- monoclinic Sc3In3Ga2N8 [#10], neutral In vacancy defect (site 2 of 2), 32-atom cell: r2SCAN meta-GGA (remark: doubtful: the moment doesn't fit the electron count, so bands are partly filled on this k-mesh) net spin magnetization integrated over the cell 2.351 Bohr magnetons, maximum spin magnetic moment on a single atom 0.305 Bohr magnetons
- trigonal Ga3NPAs [#156], neutral interstitial H atom, 48-atom cell: MS-B86bl (remark: doubtful: the moment doesn't fit the electron count, so bands are partly filled on this k-mesh) net spin magnetization integrated over the cell 0.557 Bohr magnetons, maximum spin magnetic moment on a single atom 0.064 Bohr magnetons
- orthorhombic Ba3CaSe4 [#65], Sb replacing Se (next to 5 Ba and 1 Ca), 1 in 16: TASK net spin magnetization integrated over the cell 1 Bohr magnetons, maximum spin magnetic moment on a single atom 0.305 Bohr magnetons
- monoclinic Mg3Se2Te [#9], P replacing Se (site 1 of 2), 1 in 16: SOGGA net spin magnetization integrated over the cell 1 Bohr magnetons, maximum spin magnetic moment on a single atom 0.250 Bohr magnetons
- cubic CdRh2O4 [#227], neutral Rh vacancy defect, 28-atom cell: PBEsol+SOC (remark: doubtful: the moment doesn't fit the electron count, so bands are partly filled on this k-mesh) net spin magnetization integrated over the cell 0.834 Bohr magnetons, maximum spin magnetic moment on a single atom 0.147 Bohr magnetons, largest absolute orbital contribution to an atom's magnetic moment 0.021 Bohr magnetons
- Sr2MnGe2O7 [P-421m], P substituting for O (site 2 of 3), 1 in 28: r2SCAN meta-GGA net spin magnetization integrated over the cell 19 Bohr magnetons, maximum spin magnetic moment on a single atom 4.170 Bohr magnetons
- Hg3Zn5S3Se5 [P3m1], Ag substituting for Hg (next to 4 S), 1 in 9: PBEsol+D3(BJ) (remark: doubtful) net spin magnetization integrated over the cell 0.218 Bohr magnetons, maximum spin magnetic moment on a single atom 0.028 Bohr magnetons
- AgNCO [Cmcm], Ti substituting for Ag, 8.33% Ti: DFT-LDA (remark: doubtful: the moment doesn't fit the electron count, so bands are partly filled on this k-mesh) net spin magnetization integrated over the cell 1.644 Bohr magnetons, maximum spin magnetic moment on a single atom 1.085 Bohr magnetons
- rhombohedral CaBi2SnO6 [#146], Ga replacing Sn, 1 in 4: r2SCAN meta-GGA net spin magnetization integrated over the cell 1 Bohr magnetons, maximum spin magnetic moment on a single atom 0.056 Bohr magnetons
- chalcopyrite CuGaSe2 [I-42d], Ni substituting for Ga, 1 in 10: vdW-DF2 (remark: doubtful: the moment doesn't fit the electron count, so bands are partly filled on this k-mesh) net spin magnetization integrated over the cell 2.185 Bohr magnetons, maximum spin magnetic moment on a single atom 0.977 Bohr magnetons
- cotunnite HfO2 [Pnma], Co substituting for Hf, 25% Co: HLE17 net spin magnetization integrated over the cell 1.001 Bohr magnetons, maximum spin magnetic moment on a single atom 1.495 Bohr magnetons
- tetragonal magnesium selenate [#82], Nb replacing Se, 1 in 8: TASK net spin magnetization integrated over the cell 0.997 Bohr magnetons, maximum spin magnetic moment on a single atom 0.233 Bohr magnetons
- CsO4Br [I41/amd], neutral Br vacancy, 24-atom cell: SCAN (remark: doubtful: the run may have ended in a false, metastable or unconverged electronic or spin state) net spin magnetization integrated over the cell 3 Bohr magnetons, maximum spin magnetic moment on a single atom 0.628 Bohr magnetons
- monoclinic SrCaU2O8 [#10], N replacing O (site 2 of 4), 1 in 16: PBEsol+SOC net spin magnetization integrated over the cell 0.964 Bohr magnetons, maximum spin magnetic moment on a single atom 0.446 Bohr magnetons, largest absolute orbital contribution to an atom's magnetic moment 0.086 Bohr magnetons
- YBr3, neutral Y vacancy in a sheet, 32-atom cell: DFT-LDA net spin magnetization integrated over the cell 3 Bohr magnetons, maximum spin magnetic moment on a single atom 0.490 Bohr magnetons
- Na2ScTlCl6 [R3], neutral Cl interstitial, 40-atom cell: WC net spin magnetization integrated over the cell 0.999 Bohr magnetons, maximum spin magnetic moment on a single atom 0.209 Bohr magnetons
- tetragonal Sn6SiO8 [#119], Re replacing Sn, 1 in 12: vdW-DF2 net spin magnetization integrated over the cell 1 Bohr magnetons, maximum spin magnetic moment on a single atom 0.756 Bohr magnetons
- monoclinic SrY2F8 [#5], O replacing F (site 3 of 4), 1 in 24: DFT (PBEsol) net spin magnetization integrated over the cell 1 Bohr magnetons, maximum spin magnetic moment on a single atom 0.813 Bohr magnetons
- orthorhombic Mg2PdO4 [#74], Li replacing Mg (6-fold site), 1 in 16: r2SCAN meta-GGA net spin magnetization integrated over the cell 1 Bohr magnetons, maximum spin magnetic moment on a single atom 0.116 Bohr magnetons
- In3GaAl2P6 [Pm], neutral Al vacancy (site 2 of 2), 24-atom cell: revTPSS (remark: doubtful: the moment doesn't fit the electron count, so bands are partly filled on this k-mesh) net spin magnetization integrated over the cell 1.207 Bohr magnetons, maximum spin magnetic moment on a single atom 0.268 Bohr magnetons
- cubic calcium metasilicate perovskite, Fe replacing Ca, 1 in 8: r2SCAN meta-GGA net spin magnetization integrated over the cell 4 Bohr magnetons, maximum spin magnetic moment on a single atom 3.664 Bohr magnetons
- monoclinic Ga7P4Sb3 [#8], neutral Sb vacancy defect (site 2 of 3), 42-atom cell: DFT-LDA (remark: doubtful) net spin magnetization integrated over the cell 0.220 Bohr magnetons, maximum spin magnetic moment on a single atom 0.041 Bohr magnetons
- monoclinic CsNiC3N3S3 [#14], neutral N vacancy defect (site 2 of 3), 44-atom cell: r2SCAN meta-GGA (remark: doubtful: the cell isn't fully relaxed) net spin magnetization integrated over the cell 7 Bohr magnetons, maximum spin magnetic moment on a single atom 1.602 Bohr magnetons
- sodalite-type tetracalcium trialuminate, H replacing O (3-fold site), 1 in 26: optB86b-vdW (remark: doubtful) net spin magnetization integrated over the cell 0.405 Bohr magnetons, maximum spin magnetic moment on a single atom 0.014 Bohr magnetons